DFT results

formula	system	method	shortest chlorine-rhodium distance [Å]	QTAIM (Bader) atomic charge of the Cl solute [e]	additional expansion perpendicular to the boundary plane vs. the clean boundary [Å]
Cl-decorated Σ3(111)/[1-10] coherent twin GB in fcc-Rh	substituted for Rh, areal solute concentration 5.33 atoms/nm²	r2SCAN	2.27	-0.38	0.16